Relaxed structures from a DFT study of an O vacancy near the interface of amorphous La2O3 on amorphous SiO2

They can include metastable forms and reference structures, such as a clean host or a free molecule. Learned potentials proposed many of the starting structures, and made any amorphous part.

A periodic cell (La36O123Si35, charge +1, net moment 1 μB), relaxed in r2SCAN:
194
Lattice="11 0 0 0 11 0 0 0 26.0342" pbc="T T T"
Si 1.304 3.866 0.053
La 4.87 10.399 0.104
O 5.66 8.047 0.197
O 0.92 8.187 0.283
La 1.286 0.82 0.479
O 7.362 10.785 0.616
O 9.945 0.32 0.821
La 8.667 2.973 0.777
O 2.68 3.343 0.812
O 0.064 3.215 0.862
La 10.263 6.453 0.878
O 2.962 10.393 1.091
La 2.756 6.997 1.372
O 6.096 3.267 1.558
O 8.761 4.963 2.173
La 7.231 8.944 2.49
O 5.339 10.509 2.459
O 0.852 6.08 2.559
O 9.499 8.271 2.567
O 8.591 2.013 2.842
O 1.272 0.917 2.906
La 6.48 5.283 2.87
O 4.108 5.705 2.88
La 10.037 0.02 3.303
La 2.736 3.787 3.325
O 2.682 8.248 3.389
La 6.345 1.474 3.461
La 3.081 10.581 3.495
O 4.078 2.174 4.077
O 6.399 7.456 4.066
La 9.668 3.882 4.196
La 0.205 7.555 4.212
O 7.887 10.259 4.346
O 7.007 3.993 4.605
O 1.017 3.618 4.879
O 0.359 9.833 4.901
O 10.1 1.64 5.048
La 4.017 7.131 4.952
O 3.605 4.9 5.577
O 10.039 5.76 5.621
O 6.276 1.359 5.803
La 1.216 1.477 5.835
O 3.011 10.679 5.977
O 1.828 7.332 6.088
La 7.412 8.547 6.103
La 5.34 3.458 6.216
La 8.458 1.014 6.506
La 1.454 5.1 6.763
O 5.252 8.182 6.869
La 1.335 9.405 7.073
O 8.741 3.095 7.603
O 10.603 0.145 7.71
O 7.393 10.297 7.676
La 4.871 10.594 7.673
O 1.504 2.776 7.754
La 8.82 5.598 7.753
O 8.896 7.921 7.795
O 6.282 4.958 8.067
O 5.023 2.037 8.315
O 10.932 5.24 8.604
O 2.801 9.998 8.675
O 2.93 5.42 8.843
La 4.861 6.821 9.028
La 10.573 2.831 9.232
La 9.337 9.808 9.181
La 7.024 2.978 9.297
La 3.181 2.976 9.406
O 5.189 9.175 9.818
O 8.878 1.356 10.059
O 8.608 4.533 10.141
La 1.185 6.121 10.429
O 0.156 8.562 10.536
O 1.175 3.707 10.758
La 2.92 9.865 10.891
O 2.673 1.26 10.962
O 6.175 6.607 11.109
O 3.222 7.308 11.113
O 8.559 9.823 11.459
O 6.547 2.437 11.606
O 4.191 3.839 11.567
La 6.413 8.883 11.685
La 8.087 5.388 12.126
La 8.527 1.146 12.252
Si 5.422 3.222 12.451
O 4.956 10.62 12.459
La 2.023 2.628 12.604
O 10.659 6.26 12.624
La 10.341 8.772 12.686
La 4.283 6.144 12.752
O 0.01 1.503 13.004
O 1.634 9.781 13.099
O 8.889 3.381 13.231
O 6.055 4.505 13.198
O 1.96 5.094 13.231
O 4.669 2.144 13.463
O 8.225 7.631 13.452
Si 4.852 0.537 13.756
Si 0.57 5.658 13.824
O 5.695 7.778 13.889
O 9.578 10.704 14.09
Si 10.651 0.842 14.449
Si 2.132 10.283 14.533
O 3.482 0.2 14.567
O 6.252 0.415 14.64
Si 7.124 7.777 14.639
Si 9.47 3.526 14.716
O 10.75 4.554 14.712
O 0.924 6.92 14.864
O 0.986 0.253 15.211
O 9.995 2.095 15.328
O 3.51 6.446 15.348
O 2.478 8.976 15.448
O 7.34 9.151 15.511
O 8.247 4.125 15.627
Si 2.198 7.424 15.716
O 7.314 6.59 15.75
Si 6.843 10.612 15.934
O 5.551 4.701 16.025
Si 7.141 5.091 16.294
Si 4.178 5.412 16.454
O 8.049 0.422 16.688
O 2.973 4.34 16.75
O 5.588 10.523 16.974
O 2.074 7.289 17.335
O 1.067 2.726 17.815
O 4.446 6.277 17.795
O 7.358 4.979 17.914
Si 8.71 1.079 18.002
O 8.587 2.677 18.093
Si 2.413 3.622 18.067
O 10.34 0.76 18.179
Si 3.367 7.376 18.324
O 4.017 8.834 18.296
Si 5.163 9.944 18.404
O 3.551 2.532 18.479
Si 0.424 1.716 18.861
Si 8.368 4.108 18.856
O 6.485 9.339 19.136
O 4.475 0.147 19.278
O 7.959 0.5 19.31
O 1.973 4.596 19.279
Si 3.571 1.402 19.615
O 1.888 0.947 19.758
O 2.943 6.963 19.806
Si 7.604 10.105 20.03
O 9.004 9.306 20.245
O 7.744 3.842 20.336
O 10.993 2.19 20.371
Si 2.519 5.561 20.477
O 4.021 2.082 20.99
O 3.803 4.774 21.05
Si 0.872 1.092 21.234
O 0.245 8.168 21.172
O 0.057 10.745 21.277
Si 10.19 9.368 21.361
O 6.867 10.416 21.422
O 1.469 5.936 21.655
Si 4.312 3.462 21.819
Si 7.464 3.665 21.915
O 5.857 3.626 22.135
Si 1.287 7.472 22.217
O 2.786 8.128 22.17
O 1.714 1.516 22.492
O 8.024 2.245 22.488
O 8.049 4.893 22.768
O 9.491 9.368 22.79
O 4.69 9.717 22.911
Si 6.238 10.163 22.865
O 3.509 3.319 23.214
Si 3.823 8.412 23.367
O 6.278 0.563 23.676
O 4.856 7.231 23.726
O 0.781 7.744 23.719
O 7.076 9.045 23.67
Si 2.48 2.178 23.816
Si 7.521 1.616 23.913
O 8.821 7.074 23.925
Si 8.632 8.654 23.936
Si 8.191 5.597 24.228
O 8.743 0.783 24.591
O 1.328 2.949 24.651
O 3.006 8.723 24.743
O 0.892 10.336 24.682
O 3.365 1.289 24.806
O 6.984 2.738 24.901
O 6.718 5.845 24.912
Si 1.298 8.828 24.901
Si 5.422 6.802 25.22
O 9.126 4.886 25.285
O 9.064 9.219 25.386
La 4.862 3.512 25.763
O 1.272 5.438 25.895
O 4.381 5.777 25.896
Si 8.788 10.762 25.904

A periodic cell (La36O123Si35, charge +1, net moment 1 μB), relaxed in r2SCAN:
194
Lattice="11 0 0 0 11 0 0 0 26.0342" pbc="T T T"
O 4.564 5.772 0.006
Si 1.38 3.921 0.083
La 4.891 10.428 0.057
O 5.759 8.087 0.262
O 0.951 8.207 0.391
La 1.362 0.89 0.482
La 8.745 3.008 0.693
O 7.429 10.879 0.661
O 10.019 0.399 0.82
O 0.123 3.302 0.898
O 2.736 3.387 0.878
La 10.314 6.467 0.88
O 3.029 10.489 1.118
La 2.801 6.955 1.395
O 6.076 3.209 1.538
O 8.744 5.004 2.138
La 7.249 8.909 2.409
O 5.394 10.488 2.422
O 0.87 6.017 2.609
O 9.529 8.304 2.59
O 8.682 2.051 2.76
La 6.476 5.225 2.842
O 4.098 5.648 2.947
O 1.376 0.955 3.024
La 10.076 0 3.274
La 6.479 1.445 3.278
La 2.775 3.735 3.374
O 2.712 8.243 3.399
La 3.175 10.56 3.515
O 6.412 7.431 4.017
La 9.74 3.898 4.106
O 4.247 2.13 4.231
La 0.205 7.532 4.221
O 7.901 10.352 4.269
O 7.045 3.86 4.567
O 1.055 3.587 4.871
O 0.273 9.8 4.949
O 10.053 1.655 5.018
La 4.02 7.114 4.969
O 5.928 1.139 5.634
O 3.63 4.852 5.608
O 10.052 5.728 5.606
La 1.159 1.411 5.842
La 7.402 8.592 6.025
O 2.915 10.636 5.984
O 1.829 7.311 6.107
La 5.375 3.49 6.223
La 8.409 1.072 6.433
La 1.448 5.06 6.776
O 5.25 8.217 6.801
La 1.247 9.342 7.101
O 10.46 0.255 7.64
O 8.633 3.082 7.586
O 7.356 10.37 7.576
O 1.471 2.739 7.747
La 8.801 5.61 7.742
O 8.859 7.952 7.72
La 4.794 10.539 7.654
O 6.276 4.984 8.024
O 5.056 2.046 8.253
O 10.905 5.211 8.584
O 2.731 9.957 8.654
O 2.904 5.351 8.839
La 4.832 6.781 9.051
La 9.249 9.842 9.146
La 10.529 2.794 9.203
La 6.992 2.994 9.338
La 3.153 2.901 9.393
O 5.164 9.104 9.769
O 8.836 1.349 10.057
O 8.576 4.551 10.131
La 1.182 6.039 10.444
O 0.123 8.597 10.446
O 1.137 3.639 10.725
O 2.631 1.199 10.93
La 2.827 9.792 10.887
O 6.129 6.543 11.099
O 3.195 7.251 11.095
O 8.474 9.789 11.387
O 4.174 3.787 11.522
O 6.518 2.388 11.621
La 6.352 8.828 11.685
La 8.04 5.338 12.157
La 8.489 1.099 12.263
Si 5.37 3.162 12.447
O 4.826 10.527 12.405
La 1.979 2.561 12.597
O 10.672 6.238 12.636
La 10.29 8.73 12.614
La 4.248 6.084 12.793
O 0.021 1.369 12.985
O 1.569 9.635 13.07
O 8.885 3.332 13.193
O 5.985 4.431 13.23
O 1.965 5.045 13.154
O 4.587 2.066 13.409
O 8.195 7.584 13.357
Si 4.735 0.452 13.701
Si 0.595 5.598 13.813
O 5.696 7.666 13.884
O 9.502 10.623 14.013
Si 10.608 0.716 14.426
O 3.341 0.164 14.482
Si 2.067 10.144 14.509
O 6.118 0.288 14.578
O 10.802 4.43 14.635
Si 7.144 7.705 14.602
Si 9.49 3.445 14.679
O 0.992 6.783 14.903
O 0.88 0.036 15.207
O 9.961 1.992 15.256
O 3.586 6.325 15.442
O 2.551 8.847 15.367
O 7.34 9.098 15.42
O 8.309 4.055 15.622
O 7.457 6.537 15.692
Si 2.264 7.313 15.749
Si 6.711 10.496 15.883
O 5.718 4.742 16.333
Si 7.338 5.096 16.4
O 7.845 0.372 16.638
Si 4.284 5.411 16.662
O 5.467 10.278 16.894
O 3.104 4.347 17.006
O 2.084 7.279 17.36
O 0.771 3.165 17.759
O 7.904 5.113 17.941
O 4.495 6.432 17.903
Si 8.302 1.127 17.984
O 9.913 1.322 18.107
O 7.613 2.589 18.115
Si 2.271 3.608 18.186
Si 3.322 7.444 18.413
Si 5.136 9.918 18.428
O 3.181 2.321 18.53
O 3.864 8.943 18.465
Si 10.572 2.675 18.768
Si 8.417 3.831 18.834
O 6.446 9.194 19.101
O 4.727 0.266 19.23
O 7.825 0.356 19.313
O 1.998 4.573 19.466
Si 3.63 1.333 19.722
O 2.85 7.005 19.869
Si 7.547 9.956 20.026
O 0.271 2.299 20.217
O 2.313 0.577 20.276
O 8.983 9.245 20.303
O 7.924 4.007 20.377
Si 2.513 5.606 20.591
O 4.285 2.265 20.878
Si 1.005 1.116 21.081
O 3.853 4.939 21.19
O 10.93 10.925 21.202
O 0.309 8.318 21.26
Si 10.206 9.497 21.364
O 6.775 10.23 21.418
Si 4.419 3.569 21.811
O 1.451 6.009 21.761
Si 7.555 3.78 21.925
O 5.955 3.815 22.181
Si 1.305 7.555 22.289
O 2.835 8.151 22.286
O 1.593 1.644 22.509
O 8.072 2.329 22.478
O 8.18 4.98 22.795
O 9.527 9.483 22.823
Si 6.275 10.131 22.915
O 3.601 3.3 23.196
O 4.727 9.728 23.154
Si 3.856 8.392 23.492
O 6.371 0.579 23.637
O 7.137 9.049 23.748
Si 2.473 2.218 23.753
O 4.893 7.208 23.834
O 0.804 7.801 23.808
Si 7.573 1.669 23.88
O 8.963 7.149 23.995
Si 8.717 8.726 23.966
Si 8.317 5.673 24.243
O 8.796 0.877 24.62
O 1.415 3.046 24.688
O 3.345 1.327 24.79
O 0.967 10.358 24.795
O 7.009 2.774 24.882
O 3.042 8.674 24.886
O 6.862 5.922 24.961
Si 1.336 8.841 25.002
O 9.248 4.924 25.284
Si 5.542 6.822 25.299
O 9.121 9.3 25.426
La 4.869 3.494 25.682
O 1.377 5.498 25.936
Si 8.845 10.844 25.92

A periodic cell (La36O123Si35, charge +1, net moment 1 μB), relaxed in r2SCAN:
194
Lattice="11 0 0 0 11 0 0 0 26.0342" pbc="T T T"
Si 1.361 3.917 0.035
La 4.878 10.424 0.097
O 5.697 8.073 0.243
O 0.918 8.221 0.36
La 1.32 0.886 0.473
O 7.384 10.843 0.597
O 9.962 0.417 0.816
La 8.696 2.994 0.771
O 0.099 3.269 0.815
O 2.708 3.364 0.828
La 10.306 6.458 0.921
O 2.985 10.448 1.097
La 2.797 7.017 1.38
O 6.129 3.258 1.534
O 8.777 4.968 2.189
O 5.36 10.526 2.45
La 7.245 8.96 2.472
O 0.895 6.077 2.594
O 9.514 8.279 2.574
O 8.604 2.034 2.837
La 6.473 5.295 2.837
O 1.287 0.953 2.918
O 4.111 5.713 2.901
La 10.052 0.034 3.284
La 2.714 3.811 3.327
La 6.356 1.496 3.433
O 2.705 8.274 3.389
La 3.102 10.602 3.492
O 6.407 7.468 4.037
O 4.087 2.205 4.075
La 9.64 3.891 4.217
La 0.213 7.566 4.219
O 7.907 10.267 4.343
O 6.987 4.008 4.582
O 0.997 3.63 4.883
O 0.366 9.85 4.894
O 10.1 1.637 5.037
La 4.019 7.135 4.952
O 3.586 4.906 5.585
O 10.025 5.78 5.627
O 6.279 1.363 5.778
La 1.217 1.48 5.807
O 3.019 10.681 5.972
O 1.826 7.339 6.093
La 7.419 8.531 6.077
La 5.318 3.443 6.186
La 8.449 0.996 6.473
La 1.445 5.101 6.76
O 5.263 8.164 6.847
La 1.324 9.415 7.064
O 8.735 3.088 7.577
O 10.596 0.163 7.711
O 1.504 2.765 7.736
O 7.388 10.287 7.655
La 4.865 10.566 7.663
La 8.81 5.593 7.753
O 8.89 7.916 7.788
O 6.271 4.939 8.057
O 5.012 2.013 8.303
O 10.918 5.219 8.6
O 2.795 9.983 8.66
O 2.911 5.383 8.844
La 4.845 6.776 9.005
La 10.565 2.793 9.19
La 9.318 9.807 9.156
La 7.011 2.956 9.264
La 3.166 2.934 9.395
O 5.178 9.112 9.773
O 8.863 1.34 10.042
O 8.591 4.514 10.126
La 1.173 6.073 10.426
O 0.164 8.567 10.512
O 1.146 3.672 10.749
O 2.631 1.22 10.947
La 2.841 9.807 10.872
O 6.14 6.551 11.098
O 3.196 7.278 11.108
O 8.513 9.806 11.42
O 4.177 3.819 11.547
O 6.546 2.451 11.595
La 6.371 8.844 11.639
La 8.04 5.33 12.104
La 8.51 1.119 12.228
Si 5.394 3.196 12.443
O 4.847 10.544 12.395
La 1.995 2.587 12.589
O 10.675 6.24 12.649
La 10.305 8.739 12.642
La 4.251 6.108 12.754
O 0.002 1.436 13.009
O 1.572 9.684 13.092
O 8.859 3.353 13.247
O 6.001 4.457 13.249
O 1.971 5.052 13.226
O 8.199 7.577 13.338
O 4.628 2.084 13.405
Si 4.752 0.472 13.682
Si 0.59 5.618 13.834
O 5.684 7.715 13.879
O 9.513 10.663 14.054
Si 10.613 0.764 14.441
O 3.372 0.189 14.492
Si 2.076 10.197 14.52
O 6.134 0.3 14.571
Si 7.142 7.727 14.557
Si 9.489 3.47 14.709
O 10.774 4.485 14.696
O 0.968 6.831 14.916
O 0.906 0.114 15.223
O 9.975 2.03 15.313
O 3.562 6.37 15.433
O 2.526 8.903 15.41
O 7.384 9.101 15.404
O 8.311 4.053 15.705
O 7.432 6.555 15.665
Si 2.243 7.362 15.749
Si 6.698 10.471 15.847
O 5.672 4.736 16.268
Si 7.273 5.116 16.321
Si 4.255 5.434 16.613
O 7.787 0.36 16.677
O 5.44 10.204 16.834
O 3.101 4.34 16.97
O 2.086 7.292 17.368
O 0.86 3.023 17.71
O 7.723 5.166 17.941
O 4.493 6.41 17.886
Si 8.253 1.091 18.007
O 9.876 1.289 18.085
O 7.595 2.582 18.124
Si 2.328 3.607 18.176
Si 3.327 7.425 18.416
Si 5.162 9.883 18.383
O 3.893 8.914 18.512
O 3.256 2.362 18.591
Si 10.782 2.429 18.732
Si 8.135 3.908 18.829
O 6.508 9.2 19.024
O 4.788 0.261 19.154
O 7.831 0.386 19.375
O 1.901 4.58 19.401
Si 3.707 1.299 19.724
O 2.86 6.955 19.863
Si 7.558 9.935 20.022
O 2.384 0.515 20.238
O 0.348 2.175 20.206
O 9.011 9.247 20.25
O 7.992 4.019 20.397
Si 2.48 5.559 20.564
O 4.378 2.165 20.911
Si 1.104 0.994 21.116
O 3.804 4.808 21.084
O 0.281 8.229 21.23
O 0.007 10.833 21.196
Si 10.213 9.432 21.354
O 6.758 10.145 21.394
Si 4.437 3.515 21.797
O 1.451 5.957 21.755
Si 7.569 3.781 21.973
O 5.969 3.867 22.092
Si 1.292 7.51 22.284
O 2.809 8.13 22.253
O 1.679 1.582 22.497
O 8.069 2.318 22.456
O 8.202 4.978 22.809
O 9.492 9.45 22.781
Si 6.251 10.117 22.901
O 4.698 9.726 23.096
O 3.648 3.268 23.184
Si 3.829 8.395 23.464
O 6.353 0.588 23.559
Si 2.518 2.197 23.768
O 4.874 7.216 23.789
O 0.777 7.783 23.784
O 7.119 9.061 23.757
Si 7.56 1.651 23.87
O 8.931 7.144 23.979
Si 8.698 8.72 23.963
Si 8.291 5.677 24.274
O 8.778 0.84 24.575
O 1.43 3.054 24.62
O 0.935 10.358 24.732
O 3.369 1.307 24.802
O 6.996 2.77 24.847
O 3.01 8.675 24.845
O 6.815 5.92 24.931
Si 1.304 8.846 24.973
O 9.197 4.927 25.324
Si 5.491 6.817 25.271
O 9.137 9.297 25.402
La 4.869 3.491 25.752
O 1.353 5.495 25.917
Si 8.817 10.832 25.899
O 4.495 5.766 25.973

A periodic cell (La36O123Si35, charge +2), relaxed in r2SCAN:
194
Lattice="11 0 0 0 11 0 0 0 26.0342" pbc="T T T"
O 4.571 5.778 0.039
La 4.939 10.46 0.016
Si 1.391 3.915 0.052
O 5.736 8.104 0.277
La 1.359 0.882 0.439
O 0.938 8.221 0.364
O 7.423 10.85 0.599
La 8.749 2.977 0.74
O 9.993 0.424 0.829
O 2.754 3.366 0.825
O 0.141 3.306 0.892
La 10.356 6.441 0.864
O 3.069 10.491 1.095
La 2.828 7.071 1.363
O 6.075 3.248 1.541
O 8.806 4.987 2.177
La 7.28 8.998 2.448
O 5.428 10.568 2.464
O 0.939 6.114 2.581
O 9.581 8.393 2.648
La 6.481 5.309 2.733
O 8.62 2.026 2.85
O 4.136 5.765 2.94
O 1.308 0.875 2.964
La 10.085 0.015 3.27
La 2.763 3.876 3.272
La 6.38 1.565 3.398
O 2.739 8.324 3.41
La 3.207 10.62 3.431
O 6.47 7.466 3.994
O 4.002 2.191 4.159
La 9.67 3.925 4.175
La 0.246 7.576 4.21
O 7.967 10.278 4.399
O 6.937 3.968 4.509
O 1.032 3.722 4.812
La 4.097 7.165 4.938
O 10.185 1.669 5.024
O 0.35 9.827 5.086
La 1.348 1.543 5.647
O 3.63 4.972 5.64
O 10.009 5.813 5.628
O 6.265 1.286 5.822
La 7.575 8.449 6.024
O 1.857 7.397 6.138
O 3.06 10.704 6.102
La 5.339 3.481 6.167
La 8.523 0.966 6.398
La 1.46 5.125 6.741
O 5.45 8.126 6.794
La 1.412 9.439 7.064
La 5.095 10.73 7.395
O 1.608 2.766 7.631
O 8.762 3.042 7.586
O 7.463 10.289 7.637
O 10.712 0.216 7.83
La 8.851 5.585 7.81
O 8.967 7.907 7.864
O 6.206 4.915 8.042
O 5.053 1.977 8.283
O 10.946 5.155 8.599
O 3.453 9.134 8.748
O 2.924 5.359 8.862
La 4.795 6.733 8.897
La 10.657 2.611 9.072
La 9.355 9.826 9.195
La 3.207 2.911 9.347
La 7.062 2.939 9.265
O 4.678 9.333 9.564
O 8.909 1.326 10.068
O 8.484 4.603 10.125
La 1.184 5.947 10.464
O 0.262 8.801 10.563
O 1.157 3.6 10.683
O 2.485 1.103 10.765
O 6.074 6.686 11.031
La 2.563 9.745 11.003
O 3.128 7.273 11.203
O 8.401 9.756 11.414
O 4.129 3.749 11.505
O 6.509 2.366 11.559
La 6.306 8.806 11.757
La 8.015 5.335 12.142
La 8.51 1.123 12.256
Si 5.358 3.132 12.392
O 4.705 10.457 12.401
La 1.969 2.521 12.529
O 10.62 6.246 12.635
La 10.23 8.735 12.705
La 4.185 6.063 12.805
O 0.037 1.367 13.027
O 1.895 5.006 13.125
O 8.883 3.345 13.181
O 5.965 4.419 13.156
O 1.502 9.646 13.163
O 4.58 2.021 13.345
O 8.11 7.613 13.337
Si 4.69 0.415 13.686
Si 0.55 5.599 13.81
O 5.647 7.693 13.873
O 9.495 10.635 14.032
O 3.299 0.19 14.495
O 6.084 0.226 14.533
Si 10.595 0.732 14.47
Si 7.091 7.705 14.617
Si 2.034 10.164 14.591
Si 9.453 3.462 14.685
O 10.741 4.475 14.668
O 0.984 6.81 14.86
O 0.846 0.053 15.283
O 9.926 2.011 15.262
O 3.554 6.32 15.426
O 2.538 8.86 15.416
O 7.316 9.086 15.438
O 8.24 4.039 15.601
O 7.408 6.517 15.669
Si 2.24 7.314 15.753
Si 6.674 10.49 15.881
O 5.673 4.728 16.314
Si 7.289 5.08 16.399
O 7.795 0.393 16.617
Si 4.242 5.399 16.657
O 5.426 10.273 16.881
O 3.06 4.341 16.99
O 2.052 7.253 17.358
O 0.74 3.157 17.752
O 7.867 5.106 17.93
O 4.467 6.426 17.887
Si 8.262 1.128 17.979
O 9.873 1.323 18.087
O 7.574 2.589 18.127
Si 2.24 3.596 18.181
Si 3.295 7.435 18.409
Si 5.109 9.909 18.422
O 3.162 2.316 18.517
O 3.834 8.935 18.45
Si 10.54 2.667 18.761
Si 8.387 3.832 18.838
O 6.422 9.181 19.082
O 4.707 0.259 19.219
O 7.795 0.337 19.297
O 1.977 4.563 19.46
Si 3.61 1.329 19.711
O 2.832 6.995 19.865
Si 7.533 9.932 20.009
O 0.241 2.286 20.205
O 2.291 0.571 20.257
O 8.977 9.23 20.271
O 7.906 4.024 20.382
Si 2.502 5.592 20.584
O 4.27 2.257 20.867
Si 0.984 1.106 21.066
O 3.851 4.931 21.167
O 0.32 8.311 21.228
O 10.911 10.913 21.191
Si 10.201 9.477 21.336
O 6.775 10.191 21.411
Si 4.409 3.562 21.797
O 1.45 5.999 21.76
Si 7.543 3.783 21.931
O 5.941 3.805 22.188
Si 1.309 7.552 22.266
O 2.843 8.143 22.279
O 1.582 1.638 22.489
O 8.069 2.333 22.474
O 8.159 4.976 22.819
O 9.521 9.438 22.794
Si 6.293 10.107 22.914
O 3.586 3.304 23.182
O 4.743 9.715 23.173
Si 3.857 8.382 23.491
O 6.396 0.559 23.631
Si 2.464 2.212 23.728
O 0.796 7.805 23.781
O 7.151 9.027 23.758
Si 7.592 1.659 23.875
O 4.887 7.195 23.85
O 8.976 7.125 24.036
Si 8.734 8.702 23.964
Si 8.311 5.655 24.271
O 8.828 0.871 24.595
O 1.4 3.034 24.665
O 3.341 1.316 24.76
O 0.955 10.364 24.768
O 7.026 2.743 24.904
O 3.029 8.673 24.875
O 6.861 5.923 24.998
Si 1.323 8.845 24.968
O 9.23 4.891 25.315
Si 5.539 6.829 25.317
O 9.164 9.299 25.409
La 4.885 3.505 25.65
O 1.398 5.497 25.93
Si 8.856 10.837 25.891

A periodic cell (La36O123Si35, charge +1, net moment 1 μB), relaxed in r2SCAN:
194
Lattice="11 0 0 0 11 0 0 0 26.0342" pbc="T T T"
Si 1.325 3.928 0.038
La 4.867 10.434 0.093
O 5.681 8.088 0.209
O 0.926 8.233 0.319
La 1.295 0.886 0.446
O 7.359 10.855 0.628
O 9.945 0.391 0.819
La 8.675 3.005 0.784
O 0.073 3.254 0.811
O 2.68 3.384 0.826
La 10.275 6.494 0.913
O 2.971 10.464 1.085
La 2.767 7.025 1.379
O 6.085 3.279 1.553
O 8.766 4.979 2.202
La 7.228 8.974 2.488
O 5.338 10.528 2.459
O 0.865 6.103 2.591
O 9.504 8.294 2.572
O 1.271 0.958 2.905
O 8.586 2.04 2.85
La 6.467 5.304 2.853
O 4.1 5.726 2.896
La 10.048 0.042 3.285
La 2.719 3.816 3.326
La 6.336 1.502 3.44
O 2.689 8.28 3.391
La 3.079 10.606 3.484
O 4.062 2.197 4.094
O 6.394 7.476 4.051
La 9.637 3.897 4.222
La 0.199 7.573 4.226
O 7.901 10.263 4.358
O 6.978 4.022 4.599
O 1 3.644 4.88
O 0.372 9.862 4.89
O 10.108 1.644 5.043
La 4.009 7.144 4.955
O 3.591 4.914 5.588
O 10.015 5.78 5.638
O 6.288 1.377 5.782
La 1.231 1.491 5.795
O 3.022 10.684 5.986
O 1.815 7.34 6.093
La 7.416 8.518 6.092
La 5.319 3.449 6.203
La 8.456 0.983 6.474
La 1.447 5.104 6.767
O 5.263 8.156 6.866
La 1.327 9.421 7.067
O 8.744 3.07 7.591
O 10.594 0.139 7.731
O 1.514 2.759 7.737
O 7.386 10.28 7.662
La 4.869 10.558 7.674
La 8.811 5.578 7.77
O 8.875 7.9 7.814
O 6.272 4.926 8.081
O 5.015 2.001 8.314
O 10.924 5.206 8.61
O 2.816 9.923 8.67
O 2.92 5.39 8.854
La 4.857 6.778 9.03
La 10.575 2.776 9.198
La 9.313 9.787 9.177
La 7.021 2.934 9.274
La 3.178 2.944 9.4
O 5.202 9.101 9.818
O 8.873 1.314 10.057
O 8.597 4.495 10.137
La 1.174 6.07 10.435
O 0.155 8.53 10.54
O 1.162 3.66 10.752
O 2.655 1.211 10.94
La 2.881 9.8 10.885
O 6.156 6.544 11.136
O 3.209 7.261 11.149
O 8.531 9.774 11.459
O 6.55 2.428 11.6
O 4.18 3.805 11.576
La 6.391 8.819 11.694
La 8.064 5.318 12.12
La 8.516 1.097 12.24
O 4.882 10.543 12.413
Si 5.411 3.183 12.455
La 2.01 2.57 12.589
O 10.665 6.211 12.636
La 10.325 8.717 12.675
La 4.261 6.09 12.787
O 0 1.447 13.017
O 1.597 9.722 13.086
O 8.877 3.319 13.238
O 6.028 4.447 13.247
O 1.943 5.016 13.266
O 4.66 2.075 13.435
O 8.227 7.541 13.441
Si 4.801 0.465 13.704
Si 0.558 5.602 13.846
O 5.704 7.707 13.941
O 9.544 10.656 14.091
O 3.436 0.162 14.53
Si 10.638 0.772 14.451
Si 2.109 10.212 14.519
O 6.211 0.291 14.563
Si 7.153 7.696 14.645
Si 9.46 3.455 14.718
O 10.704 4.518 14.734
O 0.927 6.854 14.893
O 0.956 0.155 15.216
O 9.991 2.03 15.342
O 3.502 6.347 15.405
O 2.519 8.898 15.395
O 7.415 9.083 15.494
O 8.21 3.976 15.656
Si 2.208 7.363 15.731
O 7.375 6.506 15.764
Si 6.787 10.507 15.862
O 5.563 4.663 16.169
Si 7.169 5.017 16.31
O 7.916 0.464 16.615
Si 4.168 5.374 16.572
O 2.993 4.301 16.922
O 5.55 10.325 16.886
O 2.073 7.304 17.349
O 0.789 2.942 17.677
O 4.451 6.333 17.848
Si 8.708 0.882 17.922
O 7.542 4.882 17.927
O 10.319 0.634 18.003
Si 2.232 3.579 18.15
O 9.07 2.59 18.32
Si 3.336 7.405 18.376
O 3.97 8.874 18.429
Si 5.183 9.92 18.396
Si 10.78 2.096 18.581
O 3.201 2.376 18.607
Si 7.718 3.592 18.873
O 6.517 9.283 19.1
O 4.729 0.262 19.175
O 7.932 0.46 19.254
O 1.819 4.591 19.346
Si 3.657 1.311 19.737
O 2.854 6.952 19.823
Si 7.588 10.063 20.032
O 0.24 2.105 20.118
O 2.336 0.524 20.244
O 9.006 9.324 20.264
O 8.033 3.931 20.407
Si 2.433 5.554 20.505
O 4.344 2.156 20.928
O 3.75 4.783 21.019
Si 1.052 1.027 21.103
O 0.259 8.235 21.204
O 10.997 10.843 21.273
Si 10.208 9.445 21.376
O 6.834 10.418 21.401
O 1.424 5.96 21.709
Si 4.405 3.53 21.779
Si 7.542 3.756 21.964
O 5.937 3.893 22.055
Si 1.278 7.508 22.246
O 2.791 8.129 22.198
O 1.627 1.688 22.452
O 7.985 2.284 22.483
O 8.181 4.94 22.819
O 9.494 9.425 22.802
O 4.69 9.733 22.938
Si 6.235 10.178 22.865
O 3.625 3.314 23.179
Si 3.82 8.428 23.392
O 6.282 0.583 23.668
Si 2.477 2.249 23.744
O 7.087 9.067 23.663
O 4.856 7.252 23.754
O 0.78 7.782 23.753
Si 7.506 1.652 23.915
O 8.87 7.134 23.978
Si 8.649 8.711 23.951
Si 8.241 5.662 24.273
O 8.737 0.842 24.597
O 1.396 3.095 24.612
O 0.889 10.367 24.705
O 3.313 1.33 24.767
O 3.008 8.75 24.771
O 6.966 2.786 24.886
O 6.751 5.898 24.908
Si 1.298 8.863 24.93
Si 5.448 6.835 25.238
O 9.146 4.942 25.347
O 9.055 9.285 25.403
La 4.836 3.526 25.754
O 1.302 5.507 25.934
O 4.429 5.801 25.935
Si 8.783 10.826 25.912
